## hexagonal ZnTe(11-20) surface (space group No. 186), 8.7 Å thick film
PBE results
surface energy: 0.20 J/m2
measured: ZnTe (F-43m): surface energy = 0.56 J/m² ((110) face, fracture energy, fracture experiments)

## zinc-blende CuCl(1 1 0) surface (space group No. 216), 9.6 Å thick film
PBE+D3(BJ) results
remark: doubtful: it includes the strain energy of another functional's geometry
surface energy: 0.19 J/m2

## monoclinic FePtSi2(0 0 1) surface (space group No. 4), 4.7 Å thick film
PET-OMat-S (machine-learned potential) results
surface energy: 0.94 J/m2

## orthorhombic Ge2N2O(1 1 0) surface (space group No. 44), 5.9 Å thick film
PBE results
surface energy: 1.46 J/m2

## MnP-type NiGe(0 0 1) surface, 11.5 Å thick film
PBE results
remark: doubtful: it includes the strain energy of another functional's geometry
surface energy: 1.43 J/m2

## trigonal Li2HfN2(10-11) surface (space group No. 164), 7.5 Å thick film
PET-OMat-S (machine-learned potential) results
surface energy: 2.00 J/m2

## tetragonal Cu2Al3(1 0 1) surface (space group No. 139), 8.2 Å thick film
PET-MAD-S 1.6 (machine-learned potential) results
surface energy: 1.35 J/m2

## ThCr2Si2-type LaCo2P2(1 0 1) surface, 7.1 Å thick film
PBEsol results
surface energy: 1.49 J/m2

## trigonal Ti2NbCN2(10-10) surface (space group No. 164), 5.3 Å thick film
PET-MAD-S 1.6 (machine-learned potential) results
surface energy: 2.90 J/m2

## fcc Co(1 1 1) surface, 16.0 Å thick film
MEAM (force field) results
surface energy: 1.92 J/m2
measured: Co (Fm-3m): mean surface energy = 2.282 J/m² (high temperature, near melting point)

## tetragonal Sc2AlN3(1 1 0) surface (space group No. 139), 4.4 Å thick film
PBE results
surface energy: 1.04 J/m2

## hexagonal PtAu(11-20) surface (space group No. 187), 9.7 Å thick film
PBEsol results
surface energy: 1.64 J/m2

## orthorhombic CoCuAl2(0 1 0) surface (space group No. 65), 14.0 Å thick film
EAM (force field) results
surface energy: 1.28 J/m2

## cubic CaH2(1 1 0) surface (space group No. 225), 22.8 Å thick film
r2SCAN results
remark: doubtful: it includes the strain energy of another functional's geometry
surface energy: 0.65 J/m2

## monoclinic K2BiSbTe4(0 1 0) surface (space group No. 12), 4.5 Å thick film
PBEsol results
surface energy: 0.22 J/m2

## tetragonal HfWO4(1 0 0) surface (space group No. 119), 8.1 Å thick film
PBE results
surface energy: 0.88 J/m2

## orthorhombic PtNiGeSi(0 1 0) surface (space group No. 26), 11.8 Å thick film
PBE results
remark: doubtful: it includes the strain energy of another functional's geometry
surface energy: 1.72 J/m2

## rutile GeO2 (space group P42/mnm), (100) surface, 6.7 Å film
PBE+D3(BJ) results
remark: doubtful: it includes the strain energy of another functional's geometry
surface energy: 1.16 J/m2

## alpha-quartz SiO2(10-10) surface (space group No. 154), 11.4 Å thick film
Vashishta (force field) results
surface energy: 0.33 J/m2
measured: surface energy = 1.03 J/m² (quartz, single crystal, (10-10) face, fracture surface energy, may include dissipation, double cantilever beam cleavage)

## gray antimony (Sb), (0001) surface plane, 11.0 Å thick film
WC results
remark: doubtful: it includes the strain energy of another functional's geometry
surface energy: 0.27 J/m2

## Au(1 1 0) surface, 4.3 Å thick film
PBE results
remark: doubtful: it includes the strain energy of another functional's geometry
surface energy: 0.89 J/m2
measured: Au (fcc, Fm-3m): mean surface energy = 1.4 J/m²

## hexagonal CoCu(11-20) surface (space group No. 187), 7.4 Å thick film
PBEsol results
surface energy: 2.31 J/m2

## fluorite-type PtAl2(1 1 0) surface (space group No. 225), 10.4 Å thick film
PBEsol results
surface energy: 1.51 J/m2

## monoclinic TaMoO4(0 0 1) surface (space group No. 14), 7.4 Å thick film
r2SCAN results
remark: doubtful: it includes the strain energy of another functional's geometry
surface energy: 1.38 J/m2